Computed values

Formula, Space group, Case, Theory, Minimum Br-Al distance [Å], Minimum Br-Ti distance [Å], Minimum Br-N distance [Å]
TiAlN2, I41/amd, "interstitial bromine, another low site, Br takes a site of N and pushes that atom out, Br next to 3 Al and 3 Ti and 11 N, host N displaced off the lattice sites, 0.10 Å from the nearest ideal N site", r²SCAN, 2.33, 2.34, 2.75